Calculations on the band of the Si-O stretch of OH bonded to Hf and Si (one mode per cell) at the reacting site before the step O-HfCl3* + H2O2 → O-HfCl2(OOH)* + HCl (earlier: HfCl4 binds at O-H and loses Cl as HCl) on hydroxylated α-cristobalite SiO2(101) (single silanols, 4.9 OH/nm²) (1.6 nm² surface cell) with DFT (PBEsol) (remark: not checked against measurements; less sure, as it couples to atoms that were held) yield a surface-normal component of the infrared intensity per cell of 28 km/mol.